Compound  Symmetry  Theory  Result
Mn2PtZn  F-43m  DFT (r2SCAN)  electron occupation of the 3d subshell per manganese atom 5.6; occupied Mn 3d band center relative to the Fermi level -3.41 eV; electron occupation of the 5d subshell per platinum atom 9.2; occupied Pt 5d band center relative to the Fermi level -3.74 eV; electron occupation of the 3d subshell per zinc atom 10; occupied Zn 3d band center relative to the Fermi level -7.51 eV
AlPt4Sr2Ge3  P-4m2  DFT (r2SCAN)  electron occupation of the 5d subshell per platinum atom 9.1; occupied Pt 5d band center relative to the Fermi level -3.73 eV; electron occupation of the 3p subshell per aluminum atom 2.1; occupied Al 3p band center relative to the Fermi level -3.47 eV; electron occupation of the 4s subshell per germanium atom 1.5; occupied Ge 4s band center relative to the Fermi level -9.07 eV
FeMn3O8  R-3m  r2SCAN+U+rVV10  electron occupation of the 3d subshell per manganese atom 4.8; mean energy of the filled manganese 3d states measured from the valence band edge -4.06 eV; electron occupation of the 3d subshell per iron atom 5.8; mean energy of the filled iron 3d states measured from the valence band edge -3.96 eV; electron occupation of the 2p subshell per oxygen atom 4.8; mean energy of the filled oxygen 2p states measured from the valence band edge -3.11 eV
MoAmO5  P2_1/c  DFT (r2SCAN)  electron occupation of the 6d subshell per americium atom 1.2; mean energy of the filled americium 6d states measured from the valence band edge -3.91 eV; electron occupation of the 5f subshell per americium atom 5.9; mean energy of the filled americium 5f states measured from the valence band edge -1.10 eV; electron occupation of the 4d subshell per molybdenum atom 3.4; mean energy of the filled molybdenum 4d states measured from the valence band edge -4.90 eV
GaLaCa2N  P4/mmm  DFT (r2SCAN)  electron occupation of the 4p subshell per gallium atom 2.9; occupied Ga 4p band center relative to the Fermi level -0.61 eV; electron occupation of the 2p subshell per nitrogen atom 4.5; occupied N 2p band center relative to the Fermi level -2.17 eV
InRhMg  P4_2/mmc  DFT (r2SCAN)  electron occupation of the 4d subshell per rhodium atom 8.6; occupied Rh 4d band center relative to the Fermi level -2.37 eV; electron occupation of the 5s subshell per indium atom 1.4; occupied In 5s band center relative to the Fermi level -5.88 eV; electron occupation of the 5p subshell per indium atom 2.3; occupied In 5p band center relative to the Fermi level -2.77 eV
PtLa4TeSe2  P2/m  r2SCAN+rVV10  electron occupation of the 5s subshell per tellurium atom 1.5; occupied Te 5s band center relative to the Fermi level -11.96 eV; electron occupation of the 5p subshell per tellurium atom 4.3; occupied Te 5p band center relative to the Fermi level -3.69 eV; electron occupation of the 4p subshell per selenium atom 4.5; occupied Se 4p band center relative to the Fermi level -4.09 eV
Mn2Cu2O7  Fdd2  r2SCAN+U  electron occupation of the 3d subshell per copper atom 9.2; mean energy of the filled copper 3d states measured from the valence band edge -3.55 eV; electron occupation of the 3d subshell per manganese atom 4.8; mean energy of the filled manganese 3d states measured from the valence band edge -4.49 eV; electron occupation of the 2p subshell per oxygen atom 4.9; mean energy of the filled oxygen 2p states measured from the valence band edge -3.54 eV
Nb3CrFe8  R3m  DFT (r2SCAN)  electron occupation of the 4d subshell per niobium atom 4.3; occupied Nb 4d band center relative to the Fermi level -2.48 eV; electron occupation of the 3d subshell per chromium atom 5.1; occupied Cr 3d band center relative to the Fermi level -1.39 eV; electron occupation of the 3d subshell per iron atom 6.7; occupied Fe 3d band center relative to the Fermi level -2.56 eV
TlRb3Cs2I6  C2/m  r2SCAN+rVV10  electron occupation of the 5p subshell per cesium atom 6.0; mean energy of the filled cesium 5p states measured from the valence band edge -7.12 eV; electron occupation of the 4p subshell per rubidium atom 6.0; mean energy of the filled rubidium 4p states measured from the valence band edge -9.70 eV; electron occupation of the 6s subshell per thallium atom 2.0; mean energy of the filled thallium 6s states measured from the valence band edge -3.65 eV
Pd2La5O12  C2/m  DFT (r2SCAN)  electron occupation of the 2p subshell per oxygen atom 4.7; occupied O 2p band center relative to the Fermi level -1.90 eV
C26H18N6O12  P-1  r2SCAN+rVV10  electron occupation of the 2p subshell per carbon atom 2.6; mean energy of the filled carbon 2p states measured from the valence band edge -4.87 eV; electron occupation of the 1s subshell per hydrogen atom 0.6; mean energy of the filled hydrogen 1s states measured from the valence band edge -5.95 eV; electron occupation of the 2p subshell per oxygen atom 4.5; mean energy of the filled oxygen 2p states measured from the valence band edge -3.09 eV